DFT results

Br2H2SSeTl4 (#6)
functional: MACE-MPA-0 (machine-learned potential)
maximum zone-centre phonon frequency ω_max of the modelled cell: 2420 cm⁻¹
formation energy referenced to the P21/m phases of Tl2HSBr and Tl2HSeBr: 0.719 meV/atom

KRhTeSe (R3m)
functional: HSE
maximum zone-centre phonon frequency ω_max of the modelled cell: 229.4 cm⁻¹
formation energy referenced to the R-3m phases of KRhSe2 and KRhTe2: 6.692 meV/atom

F2LuS2Sc (#74)
functional: r²SCAN
maximum zone-centre phonon frequency ω_max of the modelled cell: 417.7 cm⁻¹
formation energy referenced to the P4/nmm phases of ScSF and LuSF: 12.28 meV/atom

CdTe4Zn3 (#38)
functional: GGA-PBEsol
maximum zone-centre phonon frequency ω_max of the modelled cell: 178.8 cm⁻¹

Fe3IrN (#221)
functional: PET-OMat-S (machine-learned potential)
maximum zone-centre phonon frequency ω_max of the modelled cell: 526.2 cm⁻¹

ZnHgO2 (C2/c)
functional: HSE
maximum zone-centre phonon frequency ω_max of the modelled cell: 643.2 cm⁻¹

Ba2SrCaBi2Br2 (R3m)
functional: r²SCAN+D4
maximum zone-centre phonon frequency ω_max of the modelled cell: 153.3 cm⁻¹
formation energy referenced to the R-3m phases of BaCaBiBr and BaSrBiBr: 6.546 meV/atom

Fe4Pd3Pt (#21)
functional: SevenNet-l3i5 (machine-learned potential)
maximum zone-centre phonon frequency ω_max of the modelled cell: 225.7 cm⁻¹
formation energy referenced to the I41/amd phases of FePt and FePd: 15.52 meV/atom

Na2SnCl4F2 (C2/m)
functional: r²SCAN
maximum zone-centre phonon frequency ω_max of the modelled cell: 478.2 cm⁻¹

CuGaSeTe (#24)
functional: GGA-PBEsol
maximum zone-centre phonon frequency ω_max of the modelled cell: 221.2 cm⁻¹

Al2Rh2Y (#69)
functional: PET-MAD-S 1.6 (machine-learned potential)
maximum zone-centre phonon frequency ω_max of the modelled cell: 399.0 cm⁻¹

In2GaAlSb4 (Amm2)
functional: DFT-LDA
maximum zone-centre phonon frequency ω_max of the modelled cell: 306.7 cm⁻¹
formation energy referenced to the Amm2 phases of In3AlSb4 and Ga3AlSb4: 5.682 meV/atom